DFT results

monoclinic YbRaF$_{5}$ (C2/c) / HSE06 / calculated E$_{gap}$: 6.5 eV